DFT results

## wurtzite ZnO (space group P63mc), (Va(Zn)–Cu(Zn)) defect complex, charge -1, spin 1, about Cs symmetry, nucleus: Zn with 4 O at 1.95 to 2.02 Å, 3.26 Å from the atom with the most spin, mean of 2 alike
DD-PBE0 on HSE06 geometries results
remark: the isotropic part lacks core polarization
isotropic hyperfine coupling constant of ⁶⁷Zn: -2.43 MHz
axial hyperfine parameter b(⁶⁷Zn) (where A∥ = a + 2b): 0.32 MHz